Calculated properties

crystal & space group & case & theory & remark & O 1s XPS chemical shift vs. the mean of all oxygen sites in the defect-free crystal [eV] \\
\hline
InGaZnO4 & P2/m & interstitial H next to interstitial O, Ga and Zn ordered in rows, charge -1, atom: O with 1 H at 0.96 Å, 1 Ga at 1.92 Å, 2 Zn at 1.93 to 1.94 Å and 3 O at 2.35 to 2.40 Å, part of the defect & PBEsol ΔSCF on r2SCAN geometries & such values missed their lab check & 0.22 \\